DFT results

Task: estimate the DFT-r2SCAN result for Re impurity in RhSi (Pnma) (rich limits set by the pure elements or spontaneous vacancies, ignoring other compounds) (remark: this method missed its lab check).
Answer: equilibrium activation energy for diffusion by the Rh vacancy mechanism, relative to its most stable site (Rh-rich limit) 5.76 eV and activation energy for Rh-vacancy-mediated diffusion at equilibrium under Si-rich conditions, referenced to the most stable site 4.07 eV

Task: estimate the transition-state theory with Eckart tunneling on ωB97M-V//ωB97X-D3(BJ) result for the homogeneous gas reaction of Rh(CH2CHCH2)(CO)2 with N2O yielding RhO(CH2CHCH2)(CO)2 and N2 by transfer of an oxygen atom (remark: this method missed its lab check on rates; part of the path wasn't followed, so the barrier may be higher; a far lower saddle may exist).
Answer: base-10 logarithm of the high-pressure-limit probability of reaction per collision at 100 °C -29.3, base-10 logarithm of the high-pressure-limit probability of reaction per collision at 200 °C -23.9, base-10 logarithm of the high-pressure-limit probability of reaction per collision at 300 °C -20.3 and base-10 logarithm of the high-pressure-limit probability of reaction per collision at 400 °C -17.8

Q: What does HSE06//r²SCAN+rVV10 give for the removal of one surface atom as H2O(g) on hydroxylated bixbyite Y2O3(111), with 3.1 bridging OH per nm², after adsorbing 4.1 HCl per nm² (1.94 nm² cell) (remark: not checked against measurements; a rebuilt layer, which a real surface needn't reach; an upper bound)?
A: The energy required for removal at the least strongly held site found, any ligands being taken from the surface is 0.48 eV.

Q: What does DFT-r2SCAN give for a Sn dopant on a Hf site neighboring a Cu interstitial defect in monoclinic HfO2 (P21/c) (charge +3, atom: O with 1 Cu at 1.83 Å, 2 Hf at 2.18 to 2.20 Å and 1 Sn at 2.29 Å, 1.8 Å from the defect)?
A: The ground-state Bader charge of O is -1.16 e and the defect-induced change in the Bader charge on oxygen is 0.14 e.

Task: estimate the DFT-r2SCAN result for an O atom (bonded to 1 In and 3 Zn; 3.04 Å from the defect) at interstitial H (charge -1; as a hydroxyl; nearest metals In at 2.2 Å, Zn at 2.3 Å, Zn at 2.3 Å, Zn at 2.5 Å and Zn at 2.8 Å) in amorphous In-Zn mixed oxide with a molar In-to-Zn ratio of 1:1 (remark: not checked against measurements; a learned potential made the glass; it may ionize in a larger cell; metals trap two of the electrons, and in HSE06 such forms are almost never as stable as charge +1; without the cell's charged background, about 0.2 eV higher per unit of positive charge; with the core hole its sign may differ).
Answer: initial-state contribution to the O 1s binding energy shift from the average over O atoms in the defect-free film -0.18 eV and initial-state oxygen 1s core-electron binding energy minus that of the same atom without the defect -0.09 eV

Task: estimate the ωB97X-D3(BJ) result for an intermediate of the gas-phase reaction Ru(cyclo[CHCHCHCHN])(EtCp) + Si(OH)3(Si(OH)3) → Ru(cyclo[CHCHCHCHN])(Si(OH)3) + Si(OH)3(cyclo[C(CH2CH3)CHCHCHCH]) (singlet, whose only reacting bonds are the old Ru-C and the new Ru-Si; second reactant: a molecular model of an oxygen vacancy, which is an Si-Si bond; surface modeled: silica).
Answer: Si-C internuclear distance for the bond formed in going from reactants to products 3.25 Å and MBO(Si–C) for the bond formed during the reaction 0.04

Task: estimate the rev-vdW-DF2 result for SiH2I adsorbed on Si-terminated tetragonal WSi2(112) precovered with 5.6 I per nm² (1.24 nm² cell) (remark: this method missed its lab check on clean surfaces; the surface itself rearranges; the layer rearranges into a higher form than its reference, and a lower one may exist; an adsorbed state may be short-lived; the layer has a lower arrangement that the search missed; may include a further rebuilding of the surface).
Answer: E_form (ref. SiH4(g), HI(g), H2(g)) -0.69 eV and coverage-induced change in adsorption energy from the clean surface (positive if weaker) 1.05 eV

Q: What does PBE0-D4//rev-vdW-DF2 give for the sublimation 1/4 K4(OSiMe3)4(s) → KC3H9OSi(g) (molecular crystal, space group F-43c, 2 formula units per primitive cell) (remark: the same calculation in rev-vdW-DF2 missed its lab check on differences between like compounds)?
A: The vibrationless sublimation energy Δ_subE at 0 K is 183.3 kJ mol⁻¹ and the molar enthalpy of sublimation at T = 298 K is 177.7 kJ mol⁻¹.